According to r2SCAN with the gap of HSE06, with independent particles, G-lanthanum disilicate has a k (film, λ = 365 nm) of 0.00 and a refractive index n of the film at 365 nm of 1.80.

At the r2SCAN level, Cu2Al (P63/mmc) shows a net magnetization of 0.00 μB per atom.

According to r2SCAN, AgHg2BS4 (Pmn21) has a mass density of 6.46 g/cc, a signed distance to the hull of all other phases (positive above) of 29 meV per atom and a crystal binding energy relative to isolated atoms of 3.00 eV atom⁻¹.

According to r2SCAN+rVV10, K2Sb3S6 (C2/m) has a mean atomic volume of 27.0 Å³ per atom.